Calculations on the aqueous oxidation of the Si-Si bond of SiH(GeH3)2-SiH3 (a cluster model of SiGe) by HO2⁻ (3 further explicit waters, etchant at 1 mol/L, multistep oxidation) with PBE0-D3(BJ)/SMD//B3LYP-D4 (remark: this method missed its lab check) yield a Gibbs free energy of activation ΔG‡ at 25 °C for the greatest climb from the reactants or any previously reached minimum of 49.7 kJ/mol and a lg(k/s⁻¹) per bond from Eyring theory at 25 °C and c(etchant) = 1 mol/L of 4.1.
Calculations on GB diffusion of Cu in the Σ5 (210)[001] symmetric tilt GB of fcc Al with GGA-PBEsol (remark: the same calculation in r2SCAN missed its lab check) yield a diffusion barrier of the Cu_AlV_Al pair along [001] of 0.85 eV, a diffusion barrier of the Cu_AlV_Al pair along [1-20] of 0.94 eV, a copper interstitial or interstitialcy migration barrier in the [001] direction of 0.77 eV and a copper interstitial or interstitialcy migration barrier in the [1-20] direction of 1.06 eV.